{"compound": "W", "space_group": "Im-3m, No. 229", "system": "carbon interstitial at a 71° mixed dislocation with Burgers vector b = 1/2⟨111⟩, Burgers vector b = 1/2⟨111⟩, ξ = ⟨111⟩, glide on (110), linear defect density of 1 per 8.2 Å", "method": "r2SCAN on PBEsol geometries", "remark": "this method missed its lab check", "binding energy to the dislocation (positive = attractive) [eV]": 1.90}
{"compound": "ferroelectric o-phase (Pca21) Hf0.5Zr0.5O2 (001) layer between two grounded Ti-terminated TiN (111) contacts", "system": "8 cation planes thick, ordered alloy, rock-salt TiN strained to fit the film, abrupt single-domain model, polarization counted from cubic fluorite, with W in place of the metal of the electrode's first plane at its top interface, at the top electrode", "method": "TASK on r2SCAN+rVV10 geometries", "remark": "the same calculation in r2SCAN+rVV10 missed its lab check; includes any change in the interface's bonding", "change in electron Schottky barrier height on polarization reversal (P away from minus toward the electrode) [eV]": -0.31}
{"compound": "reaction Al(iPr-amd)(CH3)* → Al(iPr-amd)* + CH3* on Al/Cu-terminated η2-CuAl(001) (axes b < c < a)", "system": "iPr-amd: N,N'-diisopropylacetamidinate", "method": "harmonic transition-state theory on rev-vdW-DF2", "remark": "this method missed its lab check on barriers; the barrier may be far too high, as the path may not begin at the reactant's lowest pose", "log10 of the forward rate coefficient in s⁻¹ at 200 °C": 3.1, "log10 of the forward rate coefficient in s⁻¹ at 300 °C": 5.4, "log10 of the forward rate coefficient in s⁻¹ at 400 °C": 7.0, "log₁₀(k_−1/s⁻¹), reverse step, per site with θ = 1 for each reacting adsorbate, T = 300 °C": 8.7}
{"compound": "isolated slab with 8 metal-atom layers built from bulk ferroelectric Pca21 ZrO2 in the (101) orientation", "system": "polar axis [001], 1 HCl added to each side of the 37 Å² surface cell, positive and negative refer to the as-cut polarization", "method": "r2SCAN+rVV10", "remark": "not checked against measurements; the film left that phase as it relaxed, and what it became depends on the search; sensitive to the arrangement of H; the k-mesh can miss a band edge", "IP on the negative side of the polarization [eV]": 7.87, "χ (P⁻ surface) [eV]": 3.61}
{"compound": "HfO2", "space_group": "Pca21", "system": "Al on Hf's site next to F on O's site, charge +1, spin 1/2, on the O site with 3 Hf at a mean 2.10 Å, about C1 symmetry, nucleus: Al with 5 O at 1.88 to 1.98 Å, part of the defect, 1.89 Å from the atom with the most spin", "method": "r2SCAN on HSE06 geometries", "remark": "a lower, rearranged state exists; the electron may be partly the host's own", "²⁷Al nuclear quadrupole coupling constant (NQCC) [MHz]": 10.7, "N↑ − N↓ in the atom's Voronoi cell [electrons]": -0.011}
{"compound": "Co2Si", "space_group": "Pnma, No. 62", "system": "randomly distributed Si vacancies, 6.2 defects per 100 total sites or 19% of Si sites, initial moments parallel, no phonons, isotropic average, spin-up and spin-down conductivities summed", "method": "r2SCAN + Kubo-Greenwood on PBEsol geometries", "remark": "may be somewhat high, as the method gives the perfect crystal a resistivity too; spin mixing could raise it; unreliable and perhaps mostly an artifact, as the method gives even the perfect crystal a sizable resistivity; the host has few or slow carriers, so it may be off severalfold; any ferromagnetism of this host is weak, and may not be real; not fully relaxed; this functional tends to overestimate metals' moments", "residual (zero-temperature) resistivity [uOhm cm]": 106, "residual resistivity per unit defect concentration [μΩ cm per % of sites]": 17}
{"compound": "Zr in place of one Ti atom 3.8 Å below the Si/Ti-terminated Ti5Si3(0001) surface", "method": "RPBE on rescaled rev-vdW-DF2 geometries", "remark": "the same calculation in rev-vdW-DF2 missed its lab check on pure metals", "substitution energy of Zr for Ti relative to bulk Zr and bulk Ti [eV]": 0.62}
{"compound": "ClF3 adsorbed on GaN(0001), with OH on three in four of the top Ga atoms and H2O on the rest", "system": "coverage 0.95 per nm², intact", "method": "r2SCAN+rVV10", "remark": "not checked against measurements; the slab has an unscreened polarization field; the surface is metastable, as it has a lower form; at best metastable, as a reacted form is lower in r2SCAN+rVV10", "electronic adsorption energy ΔE_ads, exothermic negative [eV]": -0.97}
{"compound": "near-interface V_O–Cl defect in the a-SiO2/β-Ga2O3(-201) stack", "system": "depth 1.0 Å in β-Ga2O3 (from interface 1)", "method": "HISS", "remark": "one site in one model; not checked against measurements", "binding energy with respect to atomic Cl (positive = exothermic binding), q = +1 → +1 [eV]": 4.39, "binding energy (positive if bound) relative to a free Cl atom (Fermi level at the VBM of β-Ga2O3) [eV]": -0.30, "binding energy (positive if bound) relative to a free Cl atom (Fermi level at mid-gap of β-Ga2O3) [eV]": 2.38, "binding energy (positive if bound) relative to a free Cl atom (Fermi level at the CBM of β-Ga2O3) [eV]": 3.25}
{"compound": "SiC", "space_group": "F-43m, No. 216", "system": "substitutional O on the Si site at the (111) intrinsic stacking fault, charge q = 0, vs. the same site in the bulk crystal", "method": "r2SCAN (VASP)", "remark": "not checked against measurements", "E_seg (hexagonal stacking, 0.3 Å from the fault midplane toward the cation face) [eV]": -0.026, "relative energy of the site in a hexagonally stacked layer 2.2 Å from the fault centre towards the anion-terminated face [eV]": 0.009, "relative energy of the site with local cubic stacking 2.8 Å from the fault midplane on the cation-face side [eV]": 0.044, "relative defect energy ΔE at a cubic (k) site 4.7 Å from the fault mid-plane towards the anion-polar face [eV]": 0.019, "relative defect energy ΔE at a cubic (k) site 12.3 Å from the fault mid-plane towards the anion-polar face [eV]": -0.001}
{"compound": "amorphous Ga-Zn oxide (Ga:Zn = 1:5)", "system": "O atom (bonded to 4 Zn; 3.14 Å from the defect) at an O vacancy (charge 0; the missing O was bonded to 1 Ga and 3 Zn; nearest metals Ga at 1.5 Å, Zn at 1.6 Å, Zn at 2.7 Å, Zn at 2.8 Å and Zn at 3.1 Å)", "method": "r²SCAN", "remark": "such values missed their lab check; a learned potential made the glass", "NQCC C_Q for ¹⁷O [MHz]": -1.54, "asymmetry ηQ of the quadrupole coupling tensor": 0.75}
{"compound": "B4 ZnO", "system": "silver incorporated on the zinc sublattice paired with sulfur incorporated on the oxygen sublattice, charge 0, spin 1/2, about C3v symmetry, nucleus: Zn with 4 O at 1.97 to 2.02 Å, 4.69 Å from the atom with the most spin", "method": "DD-PBE0 on HSE06 geometries", "⁶⁷Zn quadrupolar coupling constant CQ [MHz]": 6.75, "N↑ − N↓ in the atom's Voronoi cell [electrons]": 0.004}
{"compound": "BN", "space_group": "F-43m, No. 216", "system": "carbon incorporated on the boron sublattice paired with carbon incorporated on the nitrogen sublattice, charge +1, spin 1/2, about Cs symmetry, nucleus: N with 4 B at 1.55 to 1.59 Å, 2.52 Å from the atom with the most spin, mean of 2 alike", "method": "DD-PBE0 on HSE06 geometries", "a_iso(¹⁴N) [MHz]": 5.19, "¹⁴N dipolar HFCC A_dip (A∥ = A_iso + 2A_dip) [MHz]": 3.59, "¹⁴N nuclear quadrupole coupling constant [MHz]": 0.44, "N↑ − N↓ in the atom's Voronoi cell [electrons]": 0.056}
{"compound": "Si2CN4", "space_group": "Aea2, No. 41", "system": "lead incorporated on the carbon sublattice", "method": "HSE", "no-phonon line energy for electron trapping by the defect in charge state 0 [eV]": 3.15, "lattice relaxation energy for electron capture by the 0 charge state [eV]": 1.82, "peak photon energy emitted if electron capture by the 0 charge state is radiative [eV]": 1.33, "photoluminescence linewidth at room temperature for recombination of a conduction-band electron with the defect in charge state 0 [eV]": 0.85}
{"compound": "Si(100)-(2×1), with one H on each dimer atom", "system": "etch step (*Si)2(*SiH)SiF + HF(g) + H2O(g) → (*Si)(*SiH)SiF2 + *SiH + H2O(g) (HF breaking the Si-Si back bond, with H2O as the proton's relay; doped with P; P in place of a subsurface Si, two bonds from the site), 1.18 nm² cell", "method": "r2SCAN+rVV10", "remark": "a state is metallic, and so sensitive to the k-mesh", "vibrational zero-point correction to ΔE‡ with respect to the pre-reaction adsorption complex [eV]": -0.15, "zero-point energy correction to the TS energy with respect to the isolated reactants [eV]": 0.02, "ΔZPE for co-adsorption of both molecules prior to reaction [eV]": 0.17}
{"compound": "(101)-oriented α-cristobalite SiO2 with 4.9 × 10¹⁴ surface Cl atoms/cm²", "system": "surface Cl atom (bonded to Al of the adsorbate; 1.4 Å above the adsorbate-free surface's top heavy atom) beside reacted AlMe3 (split into C2H6AlCl (with Cl from the slab, with no bond to the surface) and CH3 (on Si)), surface coverage 0.61 nm⁻²", "method": "r2SCAN+rVV10", "remark": "other products may be lower", "d(Cl–Al_ads) [Å]": 2.13}
{"compound": "pristine (0001) face of the α polymorph of Al2O3", "system": "ordered monolayer of the carboxylic acid C13H26O2 (R-COOH → RCOO* + H*, R = dodecyl, H* on a surface anion), coverage 2.56 molecules nm⁻², 1 per surface cell", "method": "BEEF-vdW on rev-vdW-DF2 geometries", "remark": "this kind of calculation missed its lab check; such changes were mostly too negative", "coating-induced vacuum level shift without band bending [eV]": -0.91}
{"compound": "Cu diffusion along the Σ3 (111)[1-10] symmetric tilt grain boundary in fcc Rh", "method": "RPBE", "remark": "the same calculation in r2SCAN missed its lab check", "E_seg relative to the most stable bulk Rh site (negative = bound) [eV]": -0.09}
{"compound": "a-HfO2 on monolayer WS2", "system": "O atom (bonded to 1 O at 1.44 Å and 3 Hf at 2.30 to 2.32 Å; 1.4 Å from the defect's centre; 3.2 Å into the amorphous HfO2 from the interface) at an O dangling bond (backed by one Hf) (charge +1; 2.5 Å into the amorphous HfO2 from the interface) in a stack", "method": "r2SCAN ΔSCF on HSE06+D3(BJ) geometries", "remark": "atoms' shifts narrowly missed their lab check; one small model of the interface; atoms move off their sites", "O 1s BE shift (reference: mean peak position inside the amorphous HfO2, defect absent) [eV]": 2.72}
{"compound": "O at the coincidence interface of Cu(111) with Mo(110)", "system": "one solute atom per 1.11 nm², matched at 10:8 surface cells, rotated by 5.3°, Mo strained by 0.3% and -1.7%", "method": "r²SCAN", "remark": "this method missed its lab check; an idealized interface, with no sites tried inside the Mo; the conductor would break within itself first", "Rice-Wang embrittlement energy per solute atom, signed negative for embrittlers and positive for cohesion enhancers, solute ending up on the Cu fracture surface [eV]": -0.28, "change in ideal work of separation per area, solute remaining on the Cu surface [J/m2]": -0.04}
{"compound": "single Fe adatom at an A step (with a square microfacet) of Ir(111)", "method": "transition-state theory on PBEsol with r2SCAN+rVV10's prefactor", "remark": "the same calculation in r2SCAN+rVV10 missed its lab check on barriers", "Γ_hop per path for step descent at 25 °C [s⁻¹]": 27000, "Γ_hop per path for step descent at 100 °C [s⁻¹]": 1.1e+06, "Γ_hop per path for step descent at 250 °C [s⁻¹]": 7.7e+07, "Γ_hop per path for step descent at 400 °C [s⁻¹]": 8e+08}
{"compound": "one F atom replacing one O atom in amorphous In-Ga-Zn oxide (In:Ga:Zn atomic ratio 2:1:1)", "system": "O site, d(O–Ga) = 1.86, 1.88 Å, d(O–Zn) = 2.10 Å and d(O–In) = 2.14 Å in the defect-free cell", "method": "r²SCAN", "remark": "a learned potential made the glass; not checked against measurements; one site in one model; includes a lasting rearrangement of the glass", "Fermi level, counted upwards from the conduction band minimum, at which the ion takes two electrons and parts into a neutral O vacancy and a distant ion (charge +1) [eV]": 0.90}
{"compound": "wurtzite AlN", "system": "gallium incorporated on the aluminum sublattice paired with magnesium incorporated on the aluminum sublattice, charge 0, spin 1/2, about Cs symmetry, nucleus: Al with 4 N at 1.87 to 1.90 Å, 1.9 Å from the atom with the most spin, mean of 2 alike", "method": "r2SCAN on HSE06 geometries", "remark": "the isotropic part lacks core polarization", "²⁷Al isotropic hyperfine coupling constant [MHz]": -22.6, "²⁷Al dipolar hyperfine coupling b (A∥ = a_iso + 2b) [MHz]": 0.67}
{"compound": "Re", "space_group": "P6_3/mmc, No. 194", "system": "freestanding 3.11-nm-thick (10-10)-oriented thin film, 26-atomic-layer slab, Re termination on both sides, each cut 0.80 Å above the adjacent layer, 300 K, current ∥ [1-210]", "method": "PBEsol + non-self-consistent spin-orbit coupling on rescaled r2SCAN geometries", "remark": "not checked against measurements", "ballistic conductance per unit width for a Fermi level shift of -0.2 eV [G₀/nm]": 36.3, "ballistic conductance per unit width for a Fermi level shift of -0.1 eV [G₀/nm]": 33.5, "ballistic conductance per unit width for a Fermi level shift of +0.1 eV [G₀/nm]": 34.8, "ballistic conductance per unit width for a Fermi level shift of +0.2 eV [G₀/nm]": 34.3}